Simulation summary

At the DFT (LDA) level, monoclinic Ga3PAsSb (Cm) shows a theoretical energy band gap of 0.25 eV.